Computed values

When Mn substituting for Si at the Σ5 (310)[001] symmetric tilt grain boundary in fluorite NiSi2 (substituting for Si 1.2 Å from the boundary plane, one solute atom per 0.92 nm²) is calculated with r2SCAN (remark: not checked against measurements), the energy of the segregated solute minus that of the solute on a substitutional site in bulk NiSi₂ is 0.03 eV.